First-principles data

cesium metaniobate (CsNbO3) (space group P4mm) | r2SCAN+rVV10 | shear modulus 33 GPa | Young's modulus 86 GPa
copper dioxide (CuO2) (space group Pnnm) | r2SCAN+rVV10 | shear modulus 65 GPa | Young's modulus 175 GPa
AcScS3 (space group Pnma) | r2SCAN+rVV10 | shear modulus 39 GPa | Young's modulus 100 GPa
CsNb8O14 (space group C2/m) | DFT (r2SCAN) | shear modulus 106 GPa | Young's modulus 265 GPa
Hf9Ta7N24 (space group R-3) | DFT (r2SCAN) | shear modulus 119 GPa | Young's modulus 310 GPa
Ti7WN8 (space group Fm-3m) | DFT (r2SCAN) | shear modulus 193 GPa | Young's modulus 478 GPa
Ca3B2N4 (space group Pm-3m) | r2SCAN+rVV10 | shear modulus 46 GPa | Young's modulus 119 GPa
In3GaN4 (space group Cm) | r2SCAN+rVV10 | shear modulus 64 GPa | Young's modulus 169 GPa
Li4Zn3S5 (space group I-4m2) | DFT (r2SCAN) | shear modulus 36 GPa | Young's modulus 91 GPa
gallium monotelluride (GaTe) (space group P-3m1) | r2SCAN+rVV10 | shear modulus 16 GPa | Young's modulus 40 GPa
LiY2I3 (space group I4/mmm) | r2SCAN+rVV10 | shear modulus 18 GPa | Young's modulus 44 GPa
NaLa12Sn2VO24 (space group R3) | DFT (r2SCAN) | shear modulus 35 GPa | Young's modulus 96 GPa
KTaSi2O7 (space group P4bm) | DFT (r2SCAN) | shear modulus 65 GPa | Young's modulus 166 GPa
Al2MoO6 (space group P42/mnm) | DFT (r2SCAN) | shear modulus 136 GPa | Young's modulus 341 GPa
Sr3Si2O7 (space group P21/c) | DFT (r2SCAN) | shear modulus 41 GPa | Young's modulus 104 GPa
Bi2CdS4 (space group Fd-3m) | r2SCAN+rVV10 | shear modulus 16 GPa | Young's modulus 46 GPa
Gd5Si3 (space group P63/mcm) | DFT (r2SCAN) | shear modulus 45 GPa | Young's modulus 110 GPa
SiAs2Te4 (space group R-3m) | r2SCAN+D4 | shear modulus 28 GPa | Young's modulus 67 GPa
Sc4TaGe3 (space group I4/mcm) | DFT (PBEsol) | shear modulus 59 GPa | Young's modulus 150 GPa
Pt2Bi3 (space group R-3c) | DFT (r2SCAN) | shear modulus 21 GPa | Young's modulus 58 GPa
sudovikovite (platinum(IV) selenide) | r2SCAN+rVV10 | shear modulus 30 GPa | Young's modulus 75 GPa
LiSr2Mg2ScN4 (space group P21) | DFT (r2SCAN) | shear modulus 63 GPa | Young's modulus 155 GPa
Os2B (space group P63/mmc) | DFT (r2SCAN) | shear modulus 212 GPa | Young's modulus 538 GPa
NaAg3O4 (space group P21/c) | DFT (r2SCAN) | shear modulus 25 GPa | Young's modulus 68 GPa